Simulation summary

orthorhombic CsMnPO<sub>4</sub> (space group Pna2<sub>1</sub>, No. 33) was studied in r2SCAN+rVV10, where its largest atomic moment equals 3.97 μB, its magnetisation equals 0.00 T and its lead of parallel spins over the best other order equals -6 meV per magnetic atom. Cr23C6-type Fe23B6 (space group Fm-3m) (double counting: fixed, kelvin: 600) was studied in PBEsol+DMFT at 600 K with a fixed double counting, paramagnetic, where its paramagnet's gap by DMFT equals 0.0 eV, its lasting local moment by DMFT equals 2.2 μB and its instantaneous local moment by DMFT equals 2.58 μB. Experiment gives BeSeO4 (phase not stated) a formation enthalpy of -890.36 kJ/mol, or -1.538 eV/atom (298.15 K). Within r2SCAN meta-GGA, tetragonal BeSeO<sub>4</sub> (space group I-4, No. 82) is found to have a formation energy of -1.4 eV/atom. Within r2SCAN meta-GGA, cubic PbGd<sub>2</sub>Se<sub>4</sub> (space group Fd-3m, No. 227) is found to have a volume of 32 Å³/atom.